According to PBEsol on HSE06 geometries, a pair made of N on the O site and Ti on the Hf site in HfSiO4 (hafnium silicate) (space group I4_1/amd, no. 141) (spin-1/2 center with charge 0, near-Cs symmetry) has a total spin population on the Hf atoms of -0.01 electrons, a total spin population on the N atoms of 0.78 electrons, a total spin population on the O atoms of 0.22 electrons, a total spin population on the Si atoms of 0.01 electrons and a total spin population on the Ti atoms of -0.02 electrons.

According to DD-PBE0 on HSE06 geometries, a pair made of Zr on the Hf site and a missing O atom in HfO2 (hafnium oxide) (space group Pca2_1, no. 29) (q = +1, S = 1/2, 3-fold coordinated O site with a mean Hf–O distance of 2.10 Å, approximate C1 symmetry) (remark: the electron may be partly the host's own) has a total spin population on the Hf atoms of 0.35 electrons, a total spin population on the O atoms of 0.37 electrons and a total spin population on the Zr atoms of 0.28 electrons.

At the HSE06 level, a pair made of La on the Zr site and Sc on the Hf site in HfZrO4 (HZO) (space group Pc, no. 7) (spin-1/2 center of approximate C1 symmetry in the -1 charge state, polar o-phase, Hf and Zr ordered on alternate (001) planes) (remark: this charge is never the stable one) shows a total spin population on the Hf atoms of 0.01 electrons, a total spin population on the La atoms of 0.03 electrons, a total spin population on the O atoms of 0.99 electrons, a total spin population on the Sc atoms of -0.01 electrons and a total spin population on the Zr atoms of -0.02 electrons.